DFT results

[isotropic Eliashberg theory in r²SCAN] AlB2-type CaB2, spin-orbit: if heavy: superconducting temperature by isotropic Eliashberg theory = 31.6 K
[HSE06+D3] triclinic TaW5ReS22 (#1): formation energy = -0.6 eV per atom
[Boltzmann equation in r²SCAN] cubic ZnCo2O4 (#227), temperature: 300, grain: 1000: mean lattice thermal conductivity at 300 K by the Boltzmann equation in r2SCAN = 57.68 W/(m K), lattice thermal conductivity in its worst direction at 300 K by the Boltzmann equation in r2SCAN = 57.68 W/(m K), ratio of the best direction's lattice thermal conductivity to the worst's at 300 K by the Boltzmann equation in r2SCAN = 1.00, mean width of the phonons, as a share of their frequency, at 300 K by the Boltzmann equation in r2SCAN = 0.32 %, share of the lattice thermal conductivity that is tunnelling between modes at 300 K by the Boltzmann equation in r2SCAN = 1.18 %, mean lattice thermal conductivity in grains of 1000 nm at 300 K by the Boltzmann equation in r2SCAN = 43.84 W/(m K)
[DFT (r2SCAN)] SrNi2Sb4 (I4/mmm): highest vibration at Γ, without the longitudinal shift = 228 cm⁻¹, lowest optical vibration = 32 cm⁻¹, frequency of Sr in step with its own copies = 70 cm⁻¹
[r²SCAN+rVV10] orthorhombic CdIn3SnP5 (#20), (510) surface: surface energy = 0.8 J/m²
[hybrid DFT (HSE06)] sulvanite-type Cu3TaS4, temperature: 300: lattice thermal conductivity in its best direction at 300 K by the Boltzmann equation in HSE06 = 4.80 W/(m K), mean lattice thermal conductivity with one isotope of each element at 300 K by the Boltzmann equation in HSE06 = 4.83 W/(m K), share of the heat-carrying phonons' scattering that is by four-phonon collisions at 300 K by the Boltzmann equation in HSE06 = 15.2 %, free path beyond which half of the heat is carried at 300 K by the Boltzmann equation in HSE06 = 128.1 nm, lattice thermal conductivity along a at 300 K by the Boltzmann equation in HSE06 = 4.80 W/(m K), lattice thermal conductivity along b at 300 K by the Boltzmann equation in HSE06 = 4.80 W/(m K)
[r²SCAN+U] monoclinic Mn2HF3 (#10): largest atomic moment = 4.25 μB, magnetisation = 0.00 T, lead of parallel spins over the best other order = -29 meV per magnetic atom
[DFT (r2SCAN)] tetragonal Ac2MgO4 (#139) (remark: without LO-TO splitting): highest zone-center phonon frequency = 666 cm⁻¹
[HSE06, on the structure from r²SCAN+U, of the electrons alone, at long wavelengths] monoclinic CoTiTa2O8 (#12): refractive index = 2.275, birefringence = 0.326
[r²SCAN+rVV10] rhombohedral SrGeSF (#166): density = 3.96 g/cm³, energy above competing phases = 81 meV/atom, cohesive energy = 4.74 eV/atom
[phonons alone in r²SCAN, at 300 K] hexagonal BaCu2 (#191), spin-orbit: if heavy: phonon-limited resistivity at 300 K = 16.55 μΩ cm, mean free path of electrons at 300 K in r2SCAN, with any correction for spin-orbit coupling = 12.5 nm
[DFT (r2SCAN)] ZnSbAs (P41212): net magnetic moment = 0.0 μB per atom